Simulation summary

Ni6Rh3Sc2Y (C2/m, No. 12) | DFT-PBEsol | volume: 13.5 Å³/atom
Ni5GeSi (P4/mmm) | BLYP | volume: 12.5 Å³/atom
hexagonal diamond Si, +4.5% shear strain between [1-100] and [0001] | HLE16 | calculated smallest direct gap: 1.423 eV; vs experimental value: unstrained Si (Fd-3m): smallest direct gap = 3.4 eV (300 K)
GaZr3 (Pm-3m, No. 221) | PBEsol+SOC | density of states within about 0.2 eV of the Fermi level: 0.696 states/eV per atom | mean Fermi velocity: 3.722 10⁵ m/s